Calculated properties

Compound  Space group  Case  Functional  Remark  Directional harmonic mean hole mass ⟨1/mh*⟩⁻¹ [m₀]
Mg3Zn3S4Se2  R3  1/1 SL  PBE  -  0.400
ordered Mg0.5Zn0.5Te  P-4m2  -  PBE  -  0.293
MgGeAsP  P-4  2/2 SL  PBE  -  0.183
ZrSnS2Se2  P222_1  2/2 SL  PBE  -  1.524
CaMg2Sb2  P-3m1  -  PBE  -  0.213
ZnSiS3  Cc  -  PBE  doubtful  1.408
InGaAl2AsP2Sb  Pm  2/2 SL  LDA  doubtful: the gap is so narrow that the bands may be inverted  0.156
barium metatitanate  Amm2  -  GLLB-SC  doubtful  1.560